Simulation summary

Crystal	Symmetry	Case	Method	Remark	Vacuum work function [eV]
Ag₂Cu₇(112̄0) slab	R3̄, No. 148	slab thickness = 6.8 Å	r²SCAN	doubtful: the k-mesh, or the interpolation on it, may be too coarse	4.4
TaNbN(112̄0) slab	P3̄m1, No. 164	slab thickness = 9.3 Å	r²SCAN	-	3.6
NbPd2	-	(110) film, about 9 Å thick, with Ti for the outermost Nb	vdW-DF3-opt1	-	4.7
CaMn₄Ge₆(100) slab	I4̄2m, No. 121	slab thickness = 9.5 Å	GGA-PBEsol	-	4.3
HfTi₂O(100) slab	Cmmm, No. 65	slab thickness = 6.9 Å	GGA-PBEsol	-	4.0
Sr2Ni3	P-3m1	(10-10) surface, 3.5 Å film	HSE	doubtful	3.1
Mg₃Zr₄	-	(101)-oriented film, approximately 9 Å thick, {771} in cubic notation	r²SCAN	-	3.4
NbPt6Ni2	C2/m	(100) surface, 5.5 Å film	GGA-PBEsol	-	5.2
La₂Sb(100) slab	Pnma, No. 62	slab thickness = 10.3 Å	r²SCAN	-	2.5
HfZrGa₂(110) slab	I4₁md, No. 109	slab thickness = 5.4 Å	GGA-PBEsol	-	4.8
Ta₂VMo₃(101) slab	P4/mmm, No. 123	slab thickness = 6.0 Å	GGA-PBEsol	-	3.9
CaIn₂Ir₄Ge₄(100) slab	I4̄2m, No. 121	slab thickness = 10.3 Å	GGA-PBEsol	-	4.6
Si₃CSn₂(010) slab	Cm, No. 8	slab thickness = 7.7 Å	optB88-vdW	-	4.8
Nb₂IrS₆	C2/m, No. 12	two-dimensional (2D) nanosheet, 1-layer slab	rMS-RPBEl	doubtful	4.8
VMo₂(001) slab	C2/m, No. 12	slab thickness = 13.1 Å	LDA	-	5.1
InGeTe₃(010) slab	P2₁/m, No. 11	slab thickness = 8.5 Å	r²SCAN	-	5.2
Sr₂Au₃Ga₆(101̄0) slab	P6̄2m, No. 189	slab thickness = 13.6 Å	GGA-PBEsol	-	3.5
V₈N(100) slab	P4₂/mnm, No. 136	slab thickness = 12.9 Å	HSE	-	4.8
ScHfN₂(112̄0) slab	R3̄m, No. 166	slab thickness = 9.5 Å	r²SCAN	-	2.8
La₅RuSn₂	-	(010)-oriented film, around 12 Å in thickness, indices relative to the ordered structure's axes, outermost La exchanged for Lu	SG4	-	3.2
Pd4Cu5	Immm	(001) surface, 10.6 Å film	HSE	-	4.8
Hf₂TaSSe₅	-	two-dimensional (2D) nanosheet	HISS	-	5.0
Ca₄Pt₃(101̄1) slab	R3̄m, No. 166	slab thickness = 4.1 Å	r2SCAN+SOC	-	2.2
TiPd₇(100) slab	I4/mmm, No. 139	slab thickness = 9.7 Å	r²SCAN	-	4.8
NbW₂Mo(110) slab	Fm3̄m, No. 225	slab thickness = 11.2 Å	r²SCAN	-	4.6
Si₄C₃Sn(112̄0) slab	R3m, No. 160	slab thickness = 5.0 Å	GGA-PBEsol	-	4.9
PtNi₄CuAl₄(010) slab	Amm2, No. 38	slab thickness = 3.8 Å	HSE	-	4.5
ScTiNi(001) slab	Pnma, No. 62	slab thickness = 14.7 Å	r²SCAN	-	2.9
Pt₂Au	-	(0001)-oriented film, approximately 14 Å thick, {111} in cubic notation	LDA	-	6.2
PtCu₂Al₂(112̄0) slab	P3m1, No. 156	slab thickness = 8.1 Å	r2SCAN+SOC	-	4.7
CaAu2Si2	-	(100) film, about 11 Å thick	HSE	-	4.4
FePd4	I4/m	(110) surface, 8.6 Å film	r²SCAN	-	4.6